{"compound": "non-bridging O bonded to one Hf near the a-HfO2/1L WSe2 interface", "system": "1.3 Å into the amorphous HfO2 from interface 1", "method": "HSE06+D3(BJ)", "remark": "one site in one model; a metastable level; this method missed its lab check", "defect level (+1/0) above the valence band edge of monolayer WSe2 [eV]": 0.34, "transition level below conduction band of monolayer WSe2 (+1/0) [eV]": 1.41, "+1/0 CTL referenced to the VBM of amorphous HfO2 [eV]": 2.70, "Ec − E(+1/0), amorphous HfO2 [eV]": 2.85}